{"formula": "lutetium nickel borocarbide(1 0 0)", "sg": "I4/mmm", "case": "5.2 Å film", "xc": "PBE", "near-Fermi-level density of states (DOS, window half-width ≈ 0.2 eV) [states/eV per atom]": 0.551}
{"formula": "Os2P2NCl(0 1 0)", "sg": "Pc", "case": "5.6 Å film", "xc": "PBE", "remark": "doubtful: it includes the strain energy of another functional's geometry", "surface energy per unit area [J/m2]": 0.21}
{"formula": "layered hexagonal AlN", "sg": "P63/mmc", "case": "(10-10) surface, 11.5 Å film", "xc": "PBE", "mean NN distance [angstrom]": 1.902, "z_max − z_min of the slab's atomic positions [angstrom]": 9.647, "minimum atomic pair distance r_min [angstrom]": 1.875}
{"formula": "CoNiAs2", "sg": "P-3m1", "case": "(11-20) surface, 7.2 Å film", "xc": "optB86b-vdW", "remark": "doubtful: it includes the strain energy of another functional's geometry", "surface energy per unit area [J/m2]": 1.32}
{"formula": "InOBr", "sg": "Pmmn", "case": "sheet, 2 layers", "xc": "r2SCAN+rVV10", "valence band maximum below the vacuum level [eV]": 7.56}
{"formula": "stannic oxide", "case": "slab cut parallel to the (100) plane, about 11 Å thick", "xc": "PBE", "valence band maximum below the vacuum level [eV]": 7.24}
{"formula": "Ba3In2O5F2", "sg": "I4/mmm", "case": "Ti_{In}, 1 in 4", "xc": "PBEsol", "cell parameter a [angstrom]": 4.170, "c lattice constant [angstrom]": 22.55, "mean dopant-site bond length (CN = 5) [angstrom]": 1.936, "change in cell volume per atom [%]": -0.709}
{"formula": "ZrTaSnSe2S4", "case": "two-dimensional structure", "xc": "LDA", "remark": "doubtful: it includes the strain energy of another functional's geometry", "mixing energy relative to isostructural ZrTaSnS6 and ZrTaSnSe6 sheets [meV per atom]": -1.465}
{"formula": "ZrTi2N3", "sg": "P-3m1", "case": "neutral Zr_{Ti}, 24-atom cell, from the pure elements", "xc": "PET-OMAD-S (machine-learned potential)", "formation energy [eV]": 0.25}
{"formula": "ordered Sn0.5Ge0.5BiSbTe4", "case": "two-dimensional structure", "xc": "PBEsol", "remark": "doubtful: it includes the strain energy of another functional's geometry", "heat of formation [eV/atom]": -0.13}
{"formula": "PtNiSi2(1 0 0)", "sg": "Pmn21", "case": "3.5 Å film", "xc": "LDA", "surface energy per unit area [J/m2]": 2.14}
{"formula": "Ti2CrN3(10-10)", "sg": "P-3m1", "case": "10.3 Å film", "xc": "LDA", "WF [eV]": 3.61}
{"formula": "NaAgClBr", "sg": "R3m", "case": "neutral Br_{Ag}, 28-atom cell, from the pure elements", "xc": "optB86b-vdW", "remark": "doubtful: it includes the strain energy of another functional's geometry", "formation energy [eV]": 1.01}
{"formula": "Sn3SSe5", "sg": "Cm", "case": "sheet, 2 layers", "xc": "PBE+D3(BJ)", "remark": "doubtful", "valence band maximum below the vacuum level [eV]": 5.92}
{"formula": "ordered Sn0.5Ge0.5Se0.25Te0.75", "sg": "Pm", "case": "two-dimensional structure, 2 layers", "xc": "LDA", "remark": "doubtful", "conduction band minimum below the vacuum level [eV]": 3.87}
{"formula": "ScAl2P3", "sg": "P-6m2", "case": "(11-20) surface, 5.4 Å film", "xc": "PBE", "WF [eV]": 4.55}
{"formula": "NiAs-type PtSb", "case": "neutral V_{Sb}, 32-atom cell, Sb-rich", "xc": "MACE-MPA-0 (machine-learned potential)", "formation energy [eV]": 1.68}
{"formula": "palladium diantimonide(0 0 1)", "sg": "C2/c", "case": "12.0 Å film", "xc": "PBEsol", "WF [eV]": 4.53}
{"formula": "Sb4SeS3I4", "sg": "Pm", "xc": "r2SCAN", "remark": "doubtful", "electron effective mass m* [m0]": 0.44}
{"formula": "CuPt-ordered In0.5Ga0.5Sb(11-20)", "case": "6.7 Å film", "xc": "PBEsol", "WF [eV]": 4.61}
{"formula": "WMoAl10", "sg": "P312", "case": "neutral Al vacancy (site 5 of 5), 36-atom cell, from the pure elements", "xc": "r2SCAN", "remark": "doubtful: it includes the strain energy of another functional's geometry", "formation energy [eV]": 2.17}
{"formula": "In2Ga3AlN6", "sg": "P3m1", "case": "Cd substituting for Ga (site 2 of 3), 16.7% Cd", "xc": "revPBE", "calculated gap between the highest occupied and lowest unoccupied levels [eV]": 0.000}
{"formula": "monoclinic GeP", "sg": "C2/m", "xc": "r2SCAN+D3(BJ)", "reciprocal of the direction-averaged inverse hole effective mass [m0]": 0.339}
{"formula": "ordered Ge1.5Si1.5C", "sg": "R3m", "case": "neutral V_{Ge} (next to 1 C), 32-atom cell, from the pure elements", "xc": "PET-OMat-S (machine-learned potential)", "formation energy [eV]": 0.11}
{"formula": "HfNbCrN3", "sg": "P3m1", "xc": "MACE-MPA-0 (machine-learned potential)", "Voigt–Reuss–Hill shear modulus [GPa]": 109.9, "VRH-averaged elastic modulus E [GPa]": 289.9, "C11 [GPa]": 427.1, "C12 [GPa]": 209.1, "C13 [GPa]": 193.1, "C33 [GPa]": 362.9}
{"formula": "AgCuGa2Se4", "sg": "I-4", "case": "neutral Cu vacancy, 32-atom cell", "xc": "BLYP", "calculated widest band gap in the vicinity of the Fermi level [eV]": 0.645, "calculated gap between the highest occupied and lowest unoccupied levels [eV]": 0.000}
{"formula": "ordered In0.75Ga0.25Te(1 0 0)", "sg": "I-42m", "case": "8.3 Å film", "xc": "PBEsol", "calculated bandgap [eV]": 0.41}
{"formula": "rubidium hexafluorostannate(IV)", "sg": "P-3m1", "case": "(10-10)-oriented surface, 5.4 Å film", "xc": "PBE", "surface energy per unit area [J/m2]": 0.17}
{"formula": "MnN2O6", "sg": "Pa-3", "case": "Fe_{Mn}, 1 in 4", "xc": "PBEsol", "net magnetic moment of the simulation cell (spin only) [μ_B]": 19, "maximum spin magnetic moment on a single atom [μ_B]": 4.481}
{"formula": "D0a NbNi3(1 0 0)", "case": "8.4 Å film", "xc": "r2SCAN", "mean NN distance [angstrom]": 2.493, "z_max − z_min of the slab's atomic positions [angstrom]": 6.276, "minimum atomic pair distance r_min [angstrom]": 2.420}
{"formula": "InGaO3(11-20)", "sg": "R3c", "case": "10.5 Å film", "xc": "PBE", "valence band maximum below the vacuum level [eV]": 7.11}
{"formula": "beta-elemental tin(0 0 1)", "case": "6.3 Å film", "xc": "r2SCAN", "remark": "doubtful", "WF [eV]": 4.19, "observed": "Sn (β (white), I41/amd): work function = 4.42 eV (photoelectric)"}